Calculated properties

amorphous InGaZnO4 (a-InGaZnO4), O atom (bonded to 1 In, 1 Ga and 2 Zn; to 1 Ga and 3 Zn without the defect; 2.51 Å from the defect) at interstitial H (charge -1; as H on metal; nearest metals Ga at 1.7 Å, Zn at 1.7 Å, Zn at 2.7 Å, Ga at 3.3 Å and Ga at 3.3 Å) by r2SCAN (remark: not checked against measurements; a learned potential made the glass; usually not the lowest form at this charge; includes a lasting rearrangement of the glass; without the cell's charged background, about 0.2 eV higher per unit of positive charge; with the core hole its sign may differ) -> initial-state contribution to the O 1s binding energy shift from the average over O atoms in the defect-free film 0.28 eV, O 1s BE shift (initial state only, same atom, defective minus pristine) -0.43 eV
amorphous Ga-Zn oxide (Ga:Zn = 2:1), O atom (bonded to 2 Ga and 1 Zn; 3.50 Å from the defect) at an O vacancy holding two H (charge 0; as two H on metals; the missing O was bonded to 2 Ga and 1 Zn; nearest metals Ga at 2.0 Å, Zn at 2.0 Å, Ga at 2.3 Å, Ga at 3.2 Å and Ga at 3.2 Å) by r2SCAN (remark: not checked against measurements; a learned potential made the glass; with the core hole its sign may differ) -> initial-state contribution to the O 1s binding energy shift from the average over O atoms in the defect-free film -0.22 eV, O 1s BE shift (initial state only, same atom, defective minus pristine) 0.00 eV
amorphous Ga-Zn-O with Ga:Zn = 1:2, O atom (bonded to 1 Ga and 2 Zn; 2.60 Å from the defect) at an O vacancy holding one H (charge -1; as H on metal; the missing O was bonded to 1 Ga and 3 Zn; nearest metals Zn at 1.8 Å, Zn at 1.9 Å, Ga at 2.3 Å, Zn at 2.4 Å and Zn at 3.3 Å) by r2SCAN (remark: not checked against measurements; a learned potential made the glass; metals trap two of the electrons, and in HSE06 such forms are almost never as stable as charge +1; includes a lasting rearrangement of the glass; without the cell's charged background, about 0.2 eV higher per unit of positive charge; with the core hole its sign may differ) -> initial-state contribution to the O 1s binding energy shift from the average over O atoms in the defect-free film -0.43 eV, O 1s BE shift (initial state only, same atom, defective minus pristine) -0.01 eV
amorphous Ga-Zn oxide (Ga:Zn = 1:1), O atom (bonded to 3 Ga; 3.16 Å from the defect) at an O vacancy (charge 0; the missing O was bonded to 2 Ga and 1 Zn; nearest metals Ga at 1.2 Å, Ga at 1.6 Å, Zn at 2.1 Å, Zn at 2.8 Å and Ga at 3.2 Å) by r2SCAN (remark: not checked against measurements; a learned potential made the glass; with the core hole its sign may differ) -> initial-state contribution to the O 1s binding energy shift from the average over O atoms in the defect-free film 0.15 eV, O 1s BE shift (initial state only, same atom, defective minus pristine) -0.13 eV
amorphous In-Ga-Zn-O (In:Ga:Zn = 1:1:4), O atom (bonded to 1 Ga and 2 Zn; 3.72 Å from the defect) at interstitial H (charge -1; as a hydroxyl; nearest metals Ga at 2.5 Å, Zn at 2.6 Å, Zn at 2.6 Å, Zn at 2.9 Å and Ga at 2.9 Å) by r2SCAN (remark: not checked against measurements; a learned potential made the glass; it may ionize in a larger cell; metals trap two of the electrons, and in HSE06 such forms are almost never as stable as charge +1; without the cell's charged background, about 0.2 eV higher per unit of positive charge; with the core hole its sign may differ) -> initial-state contribution to the O 1s binding energy shift from the average over O atoms in the defect-free film -0.32 eV, O 1s BE shift (initial state only, same atom, defective minus pristine) -0.01 eV
amorphous Ga2O3, O atom (bonded to 3 Ga; 2.91 Å from the defect) at interstitial H (charge -1; as a hydroxyl; nearest metals Ga at 2.4 Å, Ga at 2.6 Å, Ga at 2.8 Å, Ga at 2.8 Å and Ga at 2.9 Å) by r2SCAN (remark: not checked against measurements; a learned potential made the glass; metals trap two of the electrons; without the cell's charged background, about 0.2 eV higher per unit of positive charge; with the core hole its sign may differ) -> initial-state contribution to the O 1s binding energy shift from the average over O atoms in the defect-free film 0.07 eV, O 1s BE shift (initial state only, same atom, defective minus pristine) -0.31 eV
amorphous In-Ga-O with In:Ga = 2:1, O atom (bonded to 2 In and 1 Ga; 2.90 Å from the defect) at interstitial H (charge +1; as a hydroxyl; nearest metals Ga at 2.3 Å, In at 2.4 Å, Ga at 2.6 Å, In at 3.0 Å and In at 3.4 Å) by r2SCAN (remark: not checked against measurements; a learned potential made the glass; without the cell's charged background, about 0.2 eV higher per unit of positive charge; with the core hole its sign may differ) -> initial-state contribution to the O 1s binding energy shift from the average over O atoms in the defect-free film -0.15 eV, O 1s BE shift (initial state only, same atom, defective minus pristine) 0.03 eV
amorphous In2O3 (a-In2O3), O atom (bonded to 4 In; to 3 In without the defect; 2.48 Å from the defect) at interstitial H (charge -1; as H on metal; nearest metals In at 1.8 Å, In at 2.0 Å, In at 2.9 Å, In at 3.1 Å and In at 3.1 Å) by r2SCAN (remark: not checked against measurements; a learned potential made the glass; usually not the lowest form at this charge; includes a lasting rearrangement of the glass; without the cell's charged background, about 0.2 eV higher per unit of positive charge; with the core hole its sign may differ) -> initial-state contribution to the O 1s binding energy shift from the average over O atoms in the defect-free film -0.03 eV, O 1s BE shift (initial state only, same atom, defective minus pristine) 0.03 eV
amorphous In-Ga-Zn oxide (In:Ga:Zn = 2:1:3), O atom (bonded to 3 In and 1 Zn; 3.75 Å from the defect) at interstitial H (charge -1; as a hydroxyl; nearest metals Zn at 2.4 Å, Ga at 2.4 Å, In at 2.6 Å, In at 2.8 Å and Zn at 3.0 Å) by r2SCAN (remark: not checked against measurements; a learned potential made the glass; metals trap two of the electrons, and in HSE06 such forms are almost never as stable as charge +1; without the cell's charged background, about 0.2 eV higher per unit of positive charge; with the core hole its sign may differ) -> initial-state contribution to the O 1s binding energy shift from the average over O atoms in the defect-free film -0.06 eV, O 1s BE shift (initial state only, same atom, defective minus pristine) 0.08 eV
amorphous In-Ga-Zn-O (In:Ga:Zn = 1:4:1), O atom (bonded to 3 In and 1 Ga; 3.61 Å from the defect) at interstitial H (charge -1; as a hydroxyl; nearest metals Ga at 2.2 Å, Ga at 2.7 Å, Ga at 2.7 Å, Ga at 2.8 Å and In at 3.0 Å) by r2SCAN (remark: not checked against measurements; a learned potential made the glass; metals trap two of the electrons, and in HSE06 such forms are almost never as stable as charge +1; includes a lasting rearrangement of the glass; without the cell's charged background, about 0.2 eV higher per unit of positive charge; with the core hole its sign may differ) -> initial-state contribution to the O 1s binding energy shift from the average over O atoms in the defect-free film -0.34 eV, O 1s BE shift (initial state only, same atom, defective minus pristine) -0.28 eV
amorphous In-Ga-O with In:Ga = 1:1, O atom (bonded to 3 In and 1 Ga; 2.76 Å from the defect) at an O vacancy holding one H (charge -1; as H on metal; the missing O was bonded to 3 In and 1 Ga; nearest metals Ga at 1.7 Å, In at 2.0 Å, In at 2.4 Å, In at 2.7 Å and In at 2.9 Å) by r2SCAN (remark: not checked against measurements; a learned potential made the glass; the structure isn't a minimum in HSE06; it may ionize in a larger cell; metals trap two of the electrons, and in HSE06 such forms are almost never as stable as charge +1; without the cell's charged background, about 0.2 eV higher per unit of positive charge; with the core hole its sign may differ) -> initial-state contribution to the O 1s binding energy shift from the average over O atoms in the defect-free film -0.01 eV, O 1s BE shift (initial state only, same atom, defective minus pristine) -0.06 eV
amorphous In-Ga-Zn-O (In:Ga:Zn = 3:1:1), O atom (bonded to 3 In; 2.68 Å from the defect) at an O vacancy holding one H (charge +1; as H on metal; the missing O was bonded to 4 In; nearest metals In at 2.1 Å, In at 2.3 Å, In at 2.3 Å, In at 2.5 Å and In at 3.1 Å) by r2SCAN (remark: not checked against measurements; a learned potential made the glass; without the cell's charged background, about 0.2 eV higher per unit of positive charge; with the core hole its sign may differ) -> initial-state contribution to the O 1s binding energy shift from the average over O atoms in the defect-free film 0.12 eV, O 1s BE shift (initial state only, same atom, defective minus pristine) 0.31 eV
amorphous In-Ga-O with In:Ga = 1:5, O atom (bonded to 3 Ga; 2.81 Å from the defect) at an O vacancy (charge 0; the missing O was bonded to 2 In and 2 Ga; nearest metals Ga at 1.0 Å, Ga at 2.2 Å, In at 2.2 Å, In at 2.8 Å and Ga at 3.2 Å) by r2SCAN (remark: not checked against measurements; a learned potential made the glass; with the core hole its sign may differ) -> initial-state contribution to the O 1s binding energy shift from the average over O atoms in the defect-free film 0.15 eV, O 1s BE shift (initial state only, same atom, defective minus pristine) -0.10 eV
amorphous In-Ga-Zn-O (In:Ga:Zn = 1:2:1), O atom (bonded to 1 In and 2 Ga; to 3 Ga without the defect; 1.67 Å from the defect) at interstitial H (charge -1; as a hydroxyl; nearest metals In at 2.6 Å, In at 2.6 Å, Ga at 2.7 Å, Ga at 2.8 Å and Ga at 3.0 Å) by r2SCAN (remark: not checked against measurements; a learned potential made the glass; metals trap two of the electrons, and in HSE06 such forms are almost never as stable as charge +1; includes a lasting rearrangement of the glass; without the cell's charged background, about 0.2 eV higher per unit of positive charge; with the core hole its sign may differ) -> initial-state contribution to the O 1s binding energy shift from the average over O atoms in the defect-free film 0.06 eV, O 1s BE shift (initial state only, same atom, defective minus pristine) 0.76 eV
amorphous In-Zn oxide (In:Zn = 1:3), O atom (bonded to 2 In and 2 Zn; 3.32 Å from the defect) at interstitial H (charge -1; as a hydroxyl; nearest metals Zn at 2.3 Å, Zn at 2.4 Å, Zn at 2.4 Å, In at 2.7 Å and Zn at 2.8 Å) by r2SCAN (remark: not checked against measurements; a learned potential made the glass; it may ionize in a larger cell; metals trap two of the electrons, and in HSE06 such forms are almost never as stable as charge +1; includes a lasting rearrangement of the glass; without the cell's charged background, about 0.2 eV higher per unit of positive charge; with the core hole its sign may differ) -> initial-state contribution to the O 1s binding energy shift from the average over O atoms in the defect-free film 0.06 eV, O 1s BE shift (initial state only, same atom, defective minus pristine) -0.04 eV
amorphous In-Ga-Zn-O (In:Ga:Zn = 2:1:1), O atom (neighbours Zn at 1.83 Å (which has 3 O), Zn at 1.95 Å (5 O), Zn at 1.97 Å (4 O); 2.78 Å from the defect) at interstitial H (charge -1; as H on metal; nearest metals In at 1.8 Å, In at 2.7 Å, Zn at 2.8 Å, Zn at 2.9 Å and Zn at 3.5 Å) by r2SCAN (remark: not checked against measurements; a learned potential made the glass; usually not the lowest form at this charge; without the cell's charged background, about 0.2 eV higher per unit of positive charge; with the core hole its sign may differ) -> initial-state contribution to the O 1s binding energy shift from the average over O atoms in the defect-free film -0.62 eV, O 1s BE shift (initial state only, same atom, defective minus pristine) -0.58 eV